Ruddlesden-Popper Sr2TiO4, (101) surface, a half-occupied layer of O termination above Sr, from the bulk band edges / HSE06 / ionization energy: 5.23 eV
rhombohedral GeTe, B_Ge center, in the growth environment that most promotes this defect / r2SCAN+rVV10 with HSE06 band edges / energy of defect formation with the Fermi level at the gap centre: 2.22 eV
Ba5Ru2O9(O2) (C2/c), (010) surface, Ba (out of Ba3Ru2) termination above O, 4 O, Ba2Ru2 (out of Ba3Ru2) and 2 O, from the bulk band edges / r²SCAN / ionization energy: 3.34 eV
YPd2Sb (Fm-3m), (110) surface, YPd2Sb termination above YPd2Sb / r²SCAN / directionally averaged tensile surface stress: 2.1 N/m
rutile (TiO2), Sc_Ti center / HSE06 / transition level (−1/+1) above Ev: 0.31 eV / transition level (−1/+1) below Ec: 3.09 eV
GaSe2 (P1), Br_Se center, crystallographic site 1a located at 0.5, 0.89, 0.24 / r2SCAN+rVV10 with HSE06 band edges / zero-phonon transition energy for electron capture by the q = 0 defect: 0.86 eV / reorganisation energy λ for electron capture by a centre of charge 0: 0.98 eV / average vibrational quantum for electron capture by a centre of charge 0: 9 meV / lower limit on the Huang–Rhys factor for electron capture by a center of charge 0: 105.0 / classical electron capture barrier for charge state 0: 0.00 eV
ordered CuIn0.5Ga0.5O2 (P-3m1), (10-11) surface, a half-occupied layer of In termination above O, from the bulk band edges / r²SCAN / electron affinity (EA): 4.21 eV
quartz (SiO2) (P3221), O_i-O_i pair / HSE06 / association energy for Fermi level at the valence band maximum (positive = bound): 0.57 eV / association energy for Fermi level in the middle of the gap (positive = bound): 1.98 eV / association energy for neutral pair from neutral constituents (positive = bound): 1.98 eV
rock-salt VN (Fm-3m), dilute Hf solute on V's site / r²SCAN (remark: with a chemical potential of -1.42 eV for the replaced atom) / dissolution energy from the elemental solute: -2.70 eV
Mg2SnSe4 (Pnma), (121) surface, Se (out of 3 Se) termination above 2 Se (out of 3 Se) and Se / r2SCAN+rVV10 / offset of occupied surface levels above the VB edge: 0.35 eV / directionally averaged tensile surface stress: 0.5 N/m
Y2SnTe4 (C2/m), (20-1) surface, Te termination above Y / r2SCAN+rVV10 / E_surf: 0.41 J/m^2
WSe2 (P63/mmc), Ar migration by the interstitial mechanism, bulk 2H, charge 0 / r²SCAN (remark: r2SCAN's barrier changed by -0.32 eV from the smaller supercell to the larger, so it may not be converged in the cell's size) / migration energy for two-dimensional diffusion in the (0 0 1) plane: 1.60 eV
Li3Ga(BO3)2 (P-1), (100) surface, O termination above Li2B, O and O, from the bulk band edges / HSE06 / ionization energy: 7.24 eV
KNdS2 (R-3m), Pm on Nd's site / r2SCAN+rVV10 with HSE06 band edges (remark: 4f levels left out) / donor level (0/+1) above Ev: 0.04 eV / donor level (0/+1) below Ec: 3.09 eV
ordered Mg0.5Hg0.5SnAs2 (I-4), (001) surface, a half-occupied layer of As termination above MgSn, from the bulk band edges / HSE06 / electron affinity (EA): 4.87 eV
cubic ZnIn2S4 (Fd-3m), (211) surface, a half-occupied layer of InS2 termination above ZnInS2, from the bulk band edges / r²SCAN / electron affinity (EA): 5.51 eV
Ca6GaN5 (P63/mcm), O_N center, Wyckoff 4d, x = 1/3, y = 2/3, z = 0 / HSE06 / donor level (0/+1) above Ev: 1.60 eV / donor level (0/+1) below Ec: 0.03 eV
K6Na3GaSb4 (P63/mmc), Ga_Na center, in the growth environment that most promotes this defect / r2SCAN+rVV10 with HSE06 band edges (remark: further charges may be stable) / energy of defect formation with the Fermi level at the gap centre: 0.91 eV
wurtzite GaN (P63mc), O on N's site next to Sc on Ga's site / r²SCAN / lowest energy found relative to the nearest-neighbour configuration for defects 3.23 Å apart in charge state +1: 0.38 eV / lowest energy found relative to the nearest-neighbour configuration for defects 3.73 Å apart in charge state +1: 0.36 eV / lowest energy found relative to the nearest-neighbour configuration for defects 3.74 Å apart in charge state +1: 0.35 eV / lowest energy found relative to the nearest-neighbour configuration for defects 4.54 Å apart in charge state +1: 0.35 eV
GaAlSb2 (P-4m2), (001) surface, ending in half a plane of Ga over Sb, from the bulk band edges / r2SCAN+rVV10 / ionization energy: 4.68 eV
ordered BeGeAs0.5P1.5 (C2), O_As center, in the growth environment that most promotes this defect / r2SCAN with HSE06 band edges (remark: further charges may be stable) / energy of defect formation with the Fermi level at the gap centre: 3.81 eV
ordered Cd0.5Zn0.5S (Pmc21), S_i center / r2SCAN with HSE06 band edges / emission FWHM at 300 K for electron capture in charge state +1: 0.36 eV
ZnMnS2 (P3m1), (11-20) surface, ZnMnS2 termination above ZnMnS2 / r²SCAN / E_surf: 0.54 J/m^2
tetragonal PbTiO3 (P4mm), Pb on Ti's site / r2SCAN with HSE06 band edges (remark: further charges may be stable) / transition level (−2/0) above Ev: 1.57 eV / transition level (−2/0) below Ec: 1.49 eV
Ga0.378Al0.622Sb (F-43m), disordered solid solution / r2SCAN+rVV10 / V/N: 28.9 Å³/atom
cubic antiperovskite Ca3GeO, V_Ge center / HSE06 (remark: further charges may be stable) / double donor level (+1/+2) above Ev: 0.49 eV / double donor level (+1/+2) below Ec: 0.00 eV / donor level (0/+1) above Ev: 0.49 eV / donor level (0/+1) below Ec: 0.00 eV
bulk Janus 3R-MoSeS, Se_S center, in the growth environment that most promotes this defect / r2SCAN+rVV10 with HSE06 band edges / energy of defect formation with the Fermi level at the gap centre: 0.01 eV
palmierite-type Ba3V2O8 / r²SCAN / energy above the convex hull: 0.0 meV atom⁻¹ / atomisation energy per atom: 6.08 eV/atom / density: 5.16 g/cm^3 [experimental value: density = 5.14 g/cm³]
CaAl2Te4 (P4/nbm), F on Te's site, in the growth that favours it most / r2SCAN+rVV10 with HSE06 band edges / energy of defect formation with the Fermi level at the gap centre: 1.52 eV
Na2Se3 (Pnma), Cl on Se's site, site 4c at 0.25 0.25 0.84, in the growth that favours it most / r2SCAN with HSE06 band edges (remark: further charges may be stable) / energy of defect formation with the Fermi level at the gap centre: 0.99 eV
BeS0.246Se0.754 (F-43m), disordered solid solution / HSE06 / calculated band gap: 3.55 eV
ScWN3 (P21/m), W_Sc center, in equilibrium with the host's decomposition products / r2SCAN with HSE06 band edges / formation energy at the VBM for charge state +3: -3.48 eV / formation energy at the VBM for charge state +2: -1.93 eV / formation energy at the VBM for charge state +1: -0.18 eV / formation energy at the VBM for charge state 0: 2.15 eV / formation energy at the VBM for charge state -1: 4.27 eV